{"compound": "tetragonal LaOF", "method": "Boltzmann equation in r2SCAN", "wave-like tunneling fraction of the lattice thermal conductivity at 300 K from the Boltzmann transport equation with r2SCAN [%]": 3.24, "lattice thermal conductivity anisotropy ratio κ_max/κ_min at 300 K (BTE, r2SCAN)": 1.76, "lattice contribution to the thermal conductivity along the least conducting axis at 300 K, calculated by solving the BTE with the r²SCAN functional [W/(m K)]": 4.78, "mean fractional phonon linewidth ⟨Γ/ω⟩ at T = 300 K from r²SCAN [%]": 2.4, "κ_l,avg (300 K, phonon BTE, r2SCAN) [W/(m K)]": 7.19}
{"compound": "Hf₂TlC MAX phase", "method": "r2SCAN, intrinsic part, bands filled at 300 K", "r2SCAN spin Hall conductivity with spin polarization parallel to the spin current [ħ/e S/cm]": 232, "r2SCAN SHC [ħ/e S/cm]": -465}
{"compound": "Cu₂AlBSe₄", "space_group": "I4̄, #82", "method": "r²SCAN", "ΔH_f [eV/atom]": -0.46}
{"compound": "A15 Cr₃Ge", "method": "r²SCAN", "average volume per atom [Å3/atom]": 12.8}
{"compound": "RbHg₂In₄", "space_group": "Cmmm, #65", "method": "Meep, on r2SCAN+rVV10", "image contrast of the mask's dense lines [%]": 96.9, "reticle-induced offset in best focus between two pitches [nm]": 22.7}
{"compound": "SmAlO₃", "space_group": "Pnma, #62", "method": "r²SCAN", "highest Γ-point phonon frequency without LO–TO splitting [1/cm]": 760, "Raman scattering efficiency of the strongest peak in the 120–400 cm⁻¹ range [10⁻⁹ per cm and steradian]": 79.5, "integrated intensity of the strongest Raman peak between 120 and 400 cm⁻¹ relative to the whole spectrum [%]": 28, "total Raman efficiency S_tot in the 120–400 cm⁻¹ window without LO lines [10⁻⁹ per cm and steradian]": 218.0}
{"compound": "SrPtCd₄", "space_group": "P6̄m2, #187", "method": "r²SCAN", "shear elastic modulus [GPa]": 24, "Young's modulus (Y) [GPa]": 63}
{"compound": "CdTl₂GePo₄", "space_group": "I4̄2m, #121", "method": "r2SCAN+rVV10", "bulk modulus B [GPa]": 27}
{"compound": "BaCr₂O₄", "space_group": "Pmmn, #59", "system": "temperature: 300, mass of: Ba, mass: 40.0", "method": "Boltzmann equation in r2SCAN+U, with Ba's mass set to 40", "remark": "without scattering by spins", "average lattice thermal conductivity at 300 K (BTE, r2SCAN+U) with the atomic mass of one element changed [W/(m K)]": 17.29, "phonon thermal conductivity κ_ph in the best heat-conducting direction at 300 K with the mass of one atomic species altered (Boltzmann transport, r2SCAN with a Hubbard U correction) [W/(m K)]": 23.31, "lattice thermal conductivity along the least conductive direction at 300 K (BTE, r2SCAN+U, atomic mass of one element modified) [W/(m K)]": 8.89, "κ_L,max/κ_L,min at 300 K with the mass of one element modified (r²SCAN+U, BTE)": 2.62, "mean lattice thermal conductivity κ_l at 300 K with all elements monoisotopic and one assigned a different mass (Boltzmann transport, r2SCAN with a Hubbard U) [W/(m K)]": 17.56, "lattice thermal conductivity along the a axis at 300 K from the Boltzmann transport equation using r²SCAN+U, with the mass of one element altered [W/(m K)]": 19.68}
{"compound": "Ag2HgSnSe2S2", "space_group": "C2", "method": "HSE06", "HSE06 maximum zone-center phonon frequency without the non-analytical term correction [1/cm]": 333, "IR intensity of the strongest mode (HSE06) [km/mol per formula unit]": 347, "volume-normalized sum of all IR mode intensities calculated with HSE06 [km/mol per Å³]": 8.44, "HSE06-calculated ratio of the strongest infrared line's strength to the summed strength of all lines [%]": 19}
{"compound": "Y₆Ag₂In", "space_group": "Immm, #71", "method": "linear response in r2SCAN", "λ_e-ph": 0.51}
{"compound": "YSbS₃", "space_group": "P2₁/m, #11", "method": "r2SCAN+D4", "net magnetic moment μ [μ_B/atom]": 0.00}
{"compound": "zinc-blende InSb", "space_group": "F-43m", "method": "HSE06", "remark": "without spin-orbit coupling", "computed E_gap [eV]": 0.26, "measured": "band gap = 0.17 eV (zincblende, 300 K)"}
{"compound": "tau-boride Nb₂Co₂₁B₆", "method": "revTPSS", "ΔH_f [eV/atom]": -0.29}
{"compound": "CuHg2GaS4", "space_group": "I-4", "system": "temperature: 300, mass of: Hg, mass: 107.9", "method": "Boltzmann equation in the hybrid HSE06, with Hg's mass set to 107.9", "direction-averaged lattice thermal conductivity κ_lat at 300 K from the HSE06 phonon BTE with one element's atomic mass altered [W/(m K)]": 2.09, "maximum directional κ_lat at T = 300 K from the phonon BTE with HSE06 force constants and an artificial mass for one element [W/(m K)]": 2.14, "lattice thermal conductivity along the least conductive direction at 300 K (BTE, HSE06, atomic mass of one element changed) [W/(m K)]": 1.99, "lattice thermal conductivity anisotropy ratio κ_max/κ_min at 300 K (BTE, HSE06, one element's mass changed)": 1.07, "HSE06-BTE mean phonon thermal conductivity κ_ph at 300 K with no isotope disorder and the mass of one element substituted [W/(m K)]": 2.10, "average phonon linewidth-to-frequency ratio at 300 K from the HSE06 Boltzmann transport equation with the mass of one element altered [%]": 3.50}
{"compound": "NiAs-type MnSb", "space_group": "P63/mmc", "system": "(10-11) surface", "method": "r²SCAN", "electron work function [eV]": 4.06}
{"compound": "Ca2Au7Al3", "space_group": "P2/m", "method": "r²SCAN", "r2SCAN resistivity of a square wire of width 8 nm at 300 K [micro-ohm cm]": 30.8}
{"compound": "RhPt₃Bi₈", "space_group": "P2/m, #10", "method": "PBEsol", "electron-phonon resistivity at 300 K [micro-ohm cm]": 19.6}
{"compound": "ThHg₆", "space_group": "P4/mmm, #123", "method": "r²SCAN", "shear elastic modulus [GPa]": 19, "Young's modulus (Y) [GPa]": 52}
{"compound": "SrHgSn", "space_group": "P6₃mc, #186", "method": "r²SCAN", "intermediate principal plasma energy normalized to the largest": 1, "solar-weighted absorptance of a planar surface [%]": 42, "visible light transmittance of a film 10 nm thick [%]": 14, "plasmonic figure of merit −ε′/ε″ at 250 nm": 0.649, "R(250 nm) [%]": 49, "polarised reflectance contrast ΔR at 250 nm [points]": 33}
{"compound": "Ag₂SbSe₃", "space_group": "C2/m, #12", "method": "r2SCAN+rVV10", "ΔH_f [eV/atom]": -0.04}
{"compound": "PrAl₂Si₂", "space_group": "P3̄m1, #164", "method": "phonons alone in r2SCAN, at 300 K", "electron mean free path λ at 300 K (r2SCAN, with any SOC correction) [nm]": 10.5, "phonon-limited electrical resistivity at 300 K (r2SCAN, including any spin-orbit correction) [micro-ohm cm]": 18.25}
{"compound": "CuPt-ordered Ga₀.₅Al₀.₅As", "method": "Boltzmann equation in the hybrid HSE06", "wave-like tunneling fraction of κ_L at 300 K from the Boltzmann transport equation with HSE06 [%]": 0.18, "anisotropy factor κ_lat(max)/κ_lat(min) at T = 300 K from the BTE with the HSE06 hybrid functional": 1.17, "lattice thermal conductivity along the least conductive direction at 300 K (BTE, HSE06) [W/(m K)]": 39.23, "average phonon broadening relative to mode frequency at 300 K from the BTE with the HSE06 hybrid functional [%]": 0.32, "mean phonon thermal conductivity at 300 K from Boltzmann transport with the HSE06 hybrid functional [W/(m K)]": 43.80, "isotropically averaged κ_ph for 20 nm grains at 300 K at the HSE06 level [W/(m K)]": 6.67, "measured": "Ga0.5Al0.5As (alloy, F-43m): thermal conductivity = 11 W/(m K) (alloy)"}
{"compound": "Bi₃ScO₆(112̄0) slab", "space_group": "R3̄, #148", "method": "r2SCAN+rVV10", "ionisation energy [eV]": 4.69}